We ran r2SCAN+rVV10 on rescaled PBEsol geometries on the surface step with line direction [1-11] on the (110) plane of molybdenum silicide (MoSi2) (C11b structure, unreconstructed, one layer high, from the vicinal (3 2 -1) surface with terraces 9.8 Å wide, second lowest-energy edge termination in PBEsol at midway chemical potentials, whose least coordinated atom is Si with 5 neighbours, with 1 more Si atom per period than the crystal and its terraces would have) (remark: such dipoles came out smaller than the few measured ones) and found that its step dipole per period along the edge (positive values lower the work function) is -0.733 D.
We ran TASK on r2SCAN+rVV10 geometries on the short-circuited W(110)/Pca2_1-Hf0.5Zr0.5O2(001)/W(110) heterostructure (10 cation layers thick, ordered alloy, bcc W strained to match the film, abrupt interfaces, single domain, polarization referenced to cubic fluorite) (remark: the same calculation in HSE06 missed its lab check) and found that its electron barrier height for polarization directed away from the interface is 1.86 eV, its electron Schottky barrier height with polarization pointing toward the interface is 2.28 eV, its Φ_p (P pointing away from the interface) is 3.48 eV and its p-type Schottky barrier with polarisation pointing towards the interface is 3.06 eV.
When gaseous BMe2I (name: iododimethylborane) is calculated with ωB97X-D3(BJ), the B Hirshfeld charge is 0.15 e, the Hirshfeld fragment charge per coordinated methyl group is -0.04 e and the I Hirshfeld charge is -0.07 e.
When the etch step (*Si)3Si(CH3) + HF(g) + H2O(g) → (*Si)2SiF(CH3) + *SiH + H2O(g) (HF breaking the Si-Si back bond, with H2O as the proton's relay) on CH3-terminated Si(111) (one CH3 per top-layer Si) (supercell cross-section 1.15 nm²) is calculated with r2SCAN+rVV10 (remark: its k-points omit Γ, so the gap may be too wide), the energy of the highest occupied state of the initial slab, referenced to vacuum is -4.09 eV, the energy of the lowest unoccupied state of the initial slab, referenced to vacuum is -2.71 eV and the slab HOMO energy vs. vacuum after reaction, with any gas-phase product removed is -4.23 eV.
We ran HSE06 on the Si_Al–v_Al center in α-Al2O3 (charge +1, spin 3/2, about C3 symmetry, nucleus: O with 3 Al at 1.87 to 1.94 Å, with the most spin, mean of 3 alike) (remark: the ground state is unsure) and found that its isotropic ¹⁷O hyperfine constant A_iso is -16.0 MHz, its A_dip(¹⁷O) (A∥ = A_iso + 2A_dip) is -40.7 MHz, its ¹⁷O nuclear quadrupole coupling e²Qq/h is -13.2 MHz, its EFG asymmetry (V_xx − V_yy)/V_zz is 0.22, its atomic spin population (Voronoi partitioning) is 0.786 electrons and its N_s↑ − N_s↓ in the atom's PAW sphere is 0.012 electrons.
When the gas-phase reaction GaH2(SiMe3) → GaH2 + SiMe3 is calculated with ωB97M(2)//PBE0-D3(BJ) (remark: not checked against measurements), the ΔH_diss(298 K) of the bond is 290.2 kJ/mol.
When the ligand transfer F* + Si(CH3)4 → CH3* + SiF(CH3)3, which hands CH3 to a top Zn atom (originally bonded to 5 F) on (110) ZnF2 (1.65 nm^2 surface supercell) is calculated with RPBE//r2SCAN+rVV10 (remark: r2SCAN+rVV10 missed its lab check on barriers), the barrier height measured from the adsorbed state is 1.70 eV, the saddle-point energy relative to the separated reactants is 2.02 eV, the energy barrier of the back reaction from the adsorbed products is 1.32 eV and the effective activation energy E_a,eff (largest uphill climb from any state to a later one, desorption included) is 2.02 eV.
We ran r2SCAN on wurtzite-structure GaN with 16.7% of its cation sites occupied by Lu ((0001) thin film under -3% biaxial strain, one quasirandom Ga40Lu8N48 supercell) (remark: not checked against measurements) and found that its ε_⊥^S (static, E ⊥ c) is 9.58 and its ε_33^S (static) is 11.02.
When the F_S–O_S center in 2H-MoS2 [P63/mmc] (2H polytype, at the measured lattice, charge +1, atom: Mo with 1 O at 2.04 Å, 1 F at 2.22 Å and 4 S at 2.38 Å, 2.0 Å from the defect) is calculated with PBEsol ΔSCF on r2SCAN geometries (remark: such values missed their lab check, which had only other elements), the Mo 3d binding energy shift with respect to the pristine bulk is 0.89 eV.
We ran r2SCAN+rVV10 on a free-standing (-111) film of 5 cation layers cut from monoclinic (P21/c) Hf0.5Zr0.5O2 (Hf and Zr in alternate planes, 2×1 cell, bare) (remark: not checked against measurements) and found that its ⟨q_Bader⟩ of cations in cation layer 1 (surface layer = 1, average of both faces) is 2.63 e, its ⟨q_Bader⟩ of cations in cation layer 2 (surface layer = 1, average of both faces) is 2.67 e and its ⟨q_Bader⟩ of cations in cation layer 3 (surface layer = 1, average of both faces) is 2.67 e.
When layered hexagonal (held flat) AlN with B on 4.17% of the cation sites (clamped to the wurtzite phase's (0001) plane at +1% biaxial strain, one quasi-random Al46B2N48 cell) is calculated with HSE06 on r2SCAN+rVV10 geometries (remark: not checked against measurements), the energy relative to the wurtzite film is 355.1 meV per formula unit.
When COOH on Ru(0001) with 11.8 preadsorbed O atoms per nm² (cell cross-section 1.02 nm^2) is calculated with rev-vdW-DF2, the adsorbate net charge from Bader charge analysis is -0.20 e, the work-function difference between the surface with and without the adsorbate is -0.19 eV and the harmonic ν_max of the adsorbate is 3419 1/cm.
When gaseous Ga(CF3)3 (name: tris(trifluoromethyl)gallium) is calculated with ωB97M-V without VV10//ωB97X-D3(BJ), the permanent dipole moment is 0.05 D.
When gaseous CuCl(py) (name: chloro(pyridine)copper) is calculated with B2GP-PLYP-D3(BJ)//ωB97X-D3(BJ) (remark: not checked against measurements), the electron affinity (vertical) is 0.44 eV, the adiabatic electron affinity E_ea is 0.73 eV and the VDE of the anion is 0.81 eV.
We ran ωB97M-V//r2SCAN+rVV10 on the reaction O-H* + O-Ti(OiPr)3* → (O)2Ti(OiPr)2* + iPrOH (later ligand exchange; following O-H* + Ti(OiPr)4 → O-Ti(OiPr)3* + iPrOH; the grafted Ti is bonded to one O and one OH of the surface) on amorphous InGaZnO4 with 6.9×10¹⁴ OH/cm² (periodic surface cell, 1.16 nm²) (remark: r2SCAN+rVV10 missed its lab check on barriers; a higher saddle may lie on the way; one patch of a glass that a learned potential made) and found that its forward activation energy is 0.65 eV, its reverse barrier height with respect to the products in their adsorbed state is 0.56 eV and its maximum uphill energy along the full pathway through desorption, from any state to any later one is 1.05 eV.
We ran transition-state theory on optB88-vdW//r2SCAN+rVV10 on the reaction HfCp(OMe)3 → Hf(OMe)3* + C5H5* (HfCp(OMe)3 = (cyclopentadienyl)trimethoxohafnium) on W(110) (clean surface) (10 Pa gas pressure, 1.13 nm² cell) (remark: r2SCAN+rVV10 missed its lab check on sticking probabilities; the product can fall back, so it assumes a further step that takes 1 s; with estimated vibrations) and found that its log10 of the site-normalised net rate (s⁻¹) at 150 °C, parallel reactions not considered is -3.6, its log10 of the site-normalised net rate (s⁻¹) at 250 °C, parallel reactions not considered is -0.5, its log10 of the site-normalised net rate (s⁻¹) at 350 °C, parallel reactions not considered is 0.3 and its log10 of the site-normalised net rate (s⁻¹) at 450 °C, parallel reactions not considered is 0.3.
We ran r2SCAN+rVV10 on a surface O atom (bonded to H and 2 Zn; accepting an H bond from O; 0.2 Å above the adsorbate-free surface's top heavy atom) beside reacted H2S (split into SH (on Zn) and H (on O)) on hydroxylated (0001) surface of wurtzite ZnO with 5.6 bridging OH groups per nm² (adsorbed at an areal density of 0.92/nm²) (remark: the slab has an unscreened polarization field; other products may be lower) and found that its O–H bond length is 0.96 angstrom, its minimum O–Zn bond length is 2.08 angstrom, its d_max(O–Zn) is 2.11 angstrom and its acceptor···H separation in the H bond accepted from O–H is 1.66 angstrom.
When the gas-phase reaction IrCp(CO)(PF3) → IrCp(CO) + PF3 is calculated with r2SCAN-D4//PBE0-D3(BJ) (remark: not checked against measurements; a ground state's spin is unsure), the ΔH_diss(298 K) of the bond is 287.7 kJ/mol.
We ran r2SCAN on an O atom (bonded to 2 In and 1 Ga; 3.95 Å from the defect) at interstitial H (charge -1; as H on metal; nearest metals In at 1.7 Å, In at 2.2 Å, Zn at 2.3 Å, Zn at 3.4 Å and In at 3.5 Å) in In-Ga-Zn oxide (amorphous, 10:1:1 metal atomic ratio) (remark: not checked against measurements; a learned potential made the glass; usually not the lowest form at this charge; includes a lasting rearrangement of the glass; without the cell's charged background, about 0.2 eV higher per unit of positive charge; with the core hole its sign may differ) and found that its initial-state chemical shift of the O 1s binding energy from its mean in the defect-free film is 0.11 eV and its defect-induced initial-state shift in the O 1s binding energy of the same atom is 0.00 eV.
When B atoms randomly occupying interstitial sites in Ir [Fm-3m] (12.0 defects per 100 lattice sites, static lattice, directionally averaged) is calculated with r2SCAN + Kubo-Greenwood on PBEsol geometries (remark: not checked against measurements; spin-orbit coupling, which is left out, would probably raise it), the residual resistivity ρ_0 is 21.7 uOhm cm and the specific residual resistivity of the defects ρ_0/c is 1.8 μΩ cm per % of sites.
We ran r2SCAN+rVV10//rev-vdW-DF2 on TiBr4(g) + 6 SiHCl3(g) → TiSi2(s) + 4 SiCl4(g) + 4 HBr(g) + 2 HCl(g) (remark: this method missed its lab check, putting depositions too far uphill) and found that its ZPE-uncorrected reaction energy (electronic energies only) is 5.06 eV, its Δ_rG at 200 °C, p_i = 1 bar for every gas is 3.49 eV, its Δ_rG at 300 °C, p_i = 1 bar for every gas is 3.19 eV and its Δ_rG at 400 °C, p_i = 1 bar for every gas is 2.90 eV.
When MoO(CH3)Cl(ads) → Mo(CH3)Cl(ads) + O(ads) on the Mo(110) surface is calculated with RPBE//rev-vdW-DF2, the E_a from the adsorbed reactant is 0.08 eV.
When (Mg, Ti)-codoped w-AlN with Mg on 8.33% and Ti on 8.33% of cation sites (stress-free, one Al40Mg4Ti4N48 SQS, most favourable unconstrained ferroelectric reversal path identified in a cell of 48 f.u.) is calculated with r2SCAN (remark: not checked against measurements), the polarisation switching barrier is 76.0 meV per formula unit.
When a Zr atom (bonded to 7 O at 2.02 to 2.36 Å; 5.3 Å into the orthorhombic Hf0.5Zr0.5O2 from the electrode's outer plane that the polarization points away from) (the higher in binding energy of 2 such) in a stack of orthorhombic-phase Hf0.5Zr0.5O2 with TiN(111) top and bottom electrodes is calculated with r2SCAN (remark: one small model of the interface; the stack's own moments are left out), the Bader atomic charge Q_B(Zr) in the electronic ground state is 2.68 e.
When the 4-cation-layer unsupported (101) slab of anatase TiO2 (space group I41/amd) (clean surface) is calculated with LDA on r2SCAN+rVV10 geometries (remark: not checked against measurements; these methods wrongly put other TiO2 phases below rutile), the total energy referenced to the bulk rutile structure (space group P42/mnm) is 200.2 meV per cation and the energy of the parent bulk crystal relative to bulk rutile (P42/mnm) is -35.8 meV per cation.
We ran PBEsol on Ruddlesden-Popper Sr2TiO4 with 2 Sr replaced by Pb per 4 formula units (lowest arrangement found, stress-free, space group P-1, the ideal Ruddlesden-Popper cell's axes a ≤ b) (remark: the same calculation in PBEsol on the r2SCAN+rVV10 structure missed its lab check) and found that its optical dielectric constant ε_opt (E ∥ a) is 5.90, its b-axis optical permittivity is 5.76 and its high-frequency dielectric constant along c is 5.37.
We ran LDA on TiO2 in its rutile form ((100) film strained 25% of the way to the lattice of SnO2, space group Pnn2, the ideal rutile cell's axes) (remark: not checked against measurements; functionals disagree on how polar it is; undoped rutile TiO2 comes out much too soft) and found that its average polar shift of Ti in the a direction is 0.000 angstrom, its mean Ti polar displacement along the b axis is 0.000 angstrom and its mean polar displacement Δ_Ti along c is 0.050 angstrom.
When a freestanding 3.07-nm-thick (111)-oriented thin film of cobalt silicide (CoSi2) [Fm-3m] (slab of 30 atomic layers cleaved to leave Si 0.77 Å above the underlying Co plane on each face, upper face carrying an ordered array of 8.2 O adatoms per nm²) is calculated with r2SCAN, the O height above the topmost atom of the film is 1.01 angstrom and the minimum distance between adsorbed O and its nearest Si neighbor is 1.60 angstrom.
When the gas-phase reaction HfCp2Cl2 + cyclo[NHSiH2NHSiH2] → Hf(cyclo[NSiH2NHSiH2])Cp2Cl + HCl (second reactant: a molecular model of a silazane ring of two Si; surface modeled: silicon nitride) is calculated with ωB97X-D3(BJ), the length of the newly formed H–Cl bond in the second product is 1.28 angstrom and the Mayer bond index for the H-Cl bond formed in the second product is 0.99.
We ran PBEsol on intermetallic YNiAl4 [Cmcm] (after r2SCAN structural relaxation, unit cell with a < c < b) and found that its specific Sharvin conductance, (001) plane is 0.477 ×10¹⁵ S/m², its specific Sharvin conductance, (100) plane is 0.540 ×10¹⁵ S/m², its specific Sharvin conductance, (010) plane is 0.310 ×10¹⁵ S/m², its specific Sharvin conductance, (110) plane is 0.527 ×10¹⁵ S/m², its specific Sharvin conductance, (101) plane is 0.528 ×10¹⁵ S/m² and its specific Sharvin conductance, (011) plane is 0.450 ×10¹⁵ S/m².
We ran LDA on (Ca, Ti)-codoped w-AlN with Ca on 16.7% and Ti on 16.7% of cation sites ((0001) thin film under 0% biaxial strain, one quasirandom Al32Ca8Ti8N48 supercell) (remark: the same calculation in r2SCAN+rVV10 missed its lab check) and found that its k_t² is 10.2 %.
We ran harmonic transition-state theory on RPBE//rev-vdW-DF2 on the reaction CHCHCCHCH* → CHCHCCHC* + H* on Ni(111) and found that its log10 of the forward rate coefficient in s⁻¹ at 200 °C is 5.7, its log10 of the forward rate coefficient in s⁻¹ at 300 °C is 7.0, its log10 of the forward rate coefficient in s⁻¹ at 400 °C is 7.9 and its log10(k_rev/s⁻¹) at 300 °C, per site at unit coverages is 7.9.